DFT results

formula  symmetry  case  measured  method  remark  result
MnF4  I4_1/a, No. 88  300 K  -  r²SCAN+U  -  median velocity of phonons carrying heat along the best-conducting direction 2.0 km s⁻¹; median lifetime of phonons carrying heat along the best-conducting direction 8.6 ps
ScInS3  Cmc21  -  -  r²SCAN+rVV10  -  computed direct gap E_g^dir 2.07 eV
CaBi2F12  P-1, No. 2  -  -  r²SCAN+rVV10  -  shortest Bi–F distance 1.96 Å; shortest Ca–F distance 2.25 Å
Hg3AsS4Cl  P6_3mc, No. 186  -  -  r2SCAN  -  highest thickness-shear piezoelectric coupling K² 1.3 %; maximum e_31,f 0.07 C m⁻²; (e_31,f²/ε)_max 0.06 GPa
BiScSe3  P2_1/m, No. 11  600 K  -  r²SCAN+rVV10  -  phonon frequency below which 50% of the heat is carried 27 1/cm; phonon frequency below which 90% of the heat is carried 113 1/cm
Ag3NSeO3  R3c, No. 161  300 K  -  r2SCAN  -  phonon frequency below which 50% of the heat is carried for a grain size of 100 nm 39 1/cm; phonon frequency below which 90% of the heat is carried for a grain size of 100 nm 209 1/cm
CdZn3Se4  P-4m2, No. 115  -  -  r²SCAN+SOC  -  σ_a/τ (undoped, 900 K) 0.00051 ×10¹⁸ per Ω m s; undoped conductivity σ along lattice vector c divided by scattering time τ at 900 K 0.00049 ×10¹⁸ per Ω m s
Ag2B2Se3S  C2  -  -  r2SCAN  -  average on-site force constant of Ag 50 N/m; average on-site force constant of B 180 N/m; average on-site force constant of Se 171 N/m; average on-site force constant of S 200 N/m
Ba3Ta2O7  I4/mmm, No. 139  -  -  r2SCAN  may be too low, without LO-TO splitting  high-frequency edge of the phonon DOS 697 1/cm
Sr7CaPt2O12  R32, No. 155  -  -  r2SCAN  -  energy above hull (E_hull) 2 meV per atom; energy of cohesion 5.26 eV/atom; ρ 6.39 g/cm3; formation energy E_f calculated with spin–orbit coupling (SOC) -2.531 eV/atom
Ti2Pt2InSb  I-42d, No. 122  300 K  -  r2SCAN  -  κ_L ∥ a (within one 100 nm grain) 6.3 W/m-K; intragranular κ_lat along the b axis (grain size 100 nm) 6.3 W/m-K; lattice thermal conductivity κ_L of an individual 100 nm crystallite along the c axis 5.9 W/m-K
ZnCoIrO6  P-31c, No. 163  -  -  r²SCAN+U  -  average on-site force constant of Zn 89 N/m; average on-site force constant of Co 430 N/m; average on-site force constant of Ir 694 N/m; average on-site force constant of O 230 N/m
CrGeVO6  P4_2nm, No. 102  -  -  r²SCAN+U  -  √⟨u²⟩ per Cartesian component for Cr at 298 K 0.054 Å; √⟨u²⟩ per Cartesian component for Ge at 298 K 0.059 Å; √⟨u²⟩ per Cartesian component for V at 298 K 0.062 Å; √⟨u²⟩ per Cartesian component for O at 298 K 0.066 Å
BaAu2Te2  I4_1/amd, No. 141  -  -  HSE06+SOC  -  900 K thermoelectric power (TEP) without doping -340 uV/K
Mg4SnSi  R-3m, No. 166  -  Mg2Si0.5Sn0.5 (alloy, Fm-3m): Debye temperature = 262 K (polycrystal, calorimetric, Sb-doped; from T3 term counting one oscillator per formula unit, low-temperature heat capacity)  r2SCAN  -  mean phonon frequency 195 1/cm; Debye temperature from the mean phonon frequency 374 K; largest phonon band gap 0 1/cm; vibrational zero-point energy 36.3 meV per atom; specific isochoric heat capacity c_v at T = 298 K 0.566 kJ/(kg K)
ZrSnS3  Pnma, No. 62  holes  -  r²SCAN+SOC  The undoped crystal's own electrons and holes change the coefficient by 10 μV/K or more up to 10¹⁸ per cm³ at 900 K, and the second set's often at heavier doping and lower temperature too. Those values hang on the gap, and on giving electrons and holes the same relaxation time. r2SCAN usually makes a gap too narrow. HSE06 gives these bands a gap of 1.52 eV  thermoelectric power (TEP) at 900 K with doping of 1e+18 per cubic centimetre 570 uV/K; thermoelectric power (TEP) at 900 K with doping of 1e+19 per cubic centimetre 453 uV/K; thermoelectric power (TEP) at 900 K with doping of 1e+20 per cubic centimetre 259 uV/K; thermoelectric power (TEP) at 900 K with doping of 1e+21 per cubic centimetre 94 uV/K
NaNbO2  P6_3/mmc, No. 194  300 K  -  r2SCAN  -  κ_L ∥ a (within one 100 nm grain) 27 W/m-K; intragranular κ_lat along the b axis (grain size 100 nm) 27 W/m-K; lattice thermal conductivity κ_L of an individual 100 nm crystallite along the c axis 4.8 W/m-K
CaAu  Cmcm  -  -  r2SCAN  -  linear strain along a (%) per 1% increase in volume 0.53; percentage b-axis strain at 1% volumetric strain 0.26; linear strain along c (%) per 1% increase in volume 0.21
Ba2InO3Cl  P4/nmm, No. 129  electron carriers  -  r²SCAN+SOC  -  thermoelectric power (TEP) at 600 K with doping of 1e+18 per cubic centimetre -474 uV/K; thermoelectric power (TEP) at 600 K with doping of 1e+19 per cubic centimetre -281 uV/K; thermoelectric power (TEP) at 600 K with doping of 1e+20 per cubic centimetre -120 uV/K
SrSi(AsO4)2  C2/m, No. 12  holes  -  HSE06+SOC  -  thermoelectric power (TEP) at 900 K with doping of 1e+18 per cubic centimetre 781 uV/K; thermoelectric power (TEP) at 900 K with doping of 1e+19 per cubic centimetre 582 uV/K; thermoelectric power (TEP) at 900 K with doping of 1e+20 per cubic centimetre 384 uV/K; thermoelectric power (TEP) at 900 K with doping of 1e+21 per cubic centimetre 188 uV/K
IrAsP  P2_1/c, No. 14  -  -  HSE06+SOC  -  intrinsic σ/τ at 600 K 1.9e-05 ×10¹⁸ per Ω m s; intrinsic σ/τ at 900 K 0.0027 ×10¹⁸ per Ω m s
TlCuHfSe3  Cmcm  at 300 K  -  r2SCAN  -  median mean free path of heat-carrying phonons 3.6 nm; v_median of heat-carrying phonons 1.6 km s⁻¹; median relaxation time τ of the heat carriers 2.3 ps
CaMgF4  C2/c, No. 15  300 K  -  r2SCAN  -  lattice heat conductivity 4.3 W/m-K; lattice thermal conductivity without isotope scattering 4.3 W/m-K; κ_lat (grain size 100 nm) 3.6 W/m-K; lattice thermal diffusivity (D_lat) 1.5 mm²/s; C_V per unit volume 2.85 MJ/(m³ K); heat-capacity-weighted mean anharmonic linewidth relative to frequency (%) 3.1
LaMg3As3  R-3  at 300 K  -  r²SCAN+rVV10  -  cubic-to-harmonic force ratio in percent at classical thermal displacements 19; 100 × τ_4ph⁻¹/τ_total⁻¹ for heat-carrying modes 3; Wigner coherence term as a percentage of total κ_L 3
Sm2OSeF2  P63/m  -  -  r2SCAN  -  rms displacement of F along c at 298 K 0.087 Å; root-mean-square displacement of fluorine perpendicular to the c axis at 298 K 0.091 Å
Ba4YMn3O12  R-3m, No. 166  -  -  r²SCAN+U  without LO-TO splitting  top zone-centre optical mode 750 1/cm
HfTiN2  I4_1/amd, No. 141  -  -  PBEsol+SOC  -  superconducting gap parameter Δ 1.9 meV; spread in the pairing gap Δ 38 %; London magnetic penetration depth 36 nm; superconducting coherence length 46 nm; γ (with electron-phonon mass enhancement) 6.6 mJ/(K² mol of formula units); density of states at the Fermi level for both spins 0.38 per eV per atom
chalcopyrite Ga2SbAs  -  electron carriers  -  HSE06+SOC  -  thermoelectric power (TEP) at 900 K with doping of 1e+18 per cubic centimetre -496 uV/K; thermoelectric power (TEP) at 900 K with doping of 1e+19 per cubic centimetre -328 uV/K; thermoelectric power (TEP) at 900 K with doping of 1e+20 per cubic centimetre -194 uV/K
Nd4MnOSe6  P63mc  -  -  r²SCAN and PBEsol+U  -  highest thickness-shear piezoelectric coupling K² 3.8 %; maximum e_31,f 0.51 C m⁻²; (e_31,f²/ε)_max 1.2 GPa
Sn2(PO4)2(SO4)  Cc, No. 9  -  -  r2SCAN  has imaginary modes; without LO-TO splitting  top zone-centre optical mode 1256 1/cm
Al2CrS4  P-1, No. 2  -  -  r2SCAN  without LO-TO splitting  top zone-centre optical mode 422 1/cm
Ba4CaMg3  Pmmm  -  -  r2SCAN  -  total e–ph coupling constant 0.41; relative contribution of the three lowest phonon branches to λ 29 %; superconducting transition temperature 0.14 K; anisotropic T_c 0.14 K; Tc (McMillan) 0.17 K; Allen–Dynes T_c 0.17 K